Simulation summary

| crystal | space group | functional | optical permittivity ε<sub>opt</sub> | ionic dielectric constant | refractive index | optical birefringence | electronic zero-frequency reflectivity R(0) | electronic dipole polarizability [Å³ per formula unit] |
|---|---|---|---|---|---|---|---|---|
| caesium metaborate (CsBO<sub>2</sub>) | R-3c | r²SCAN | 2.49 | 5.09 | 1.58 | 0.089 | 0.050 | 5.98 |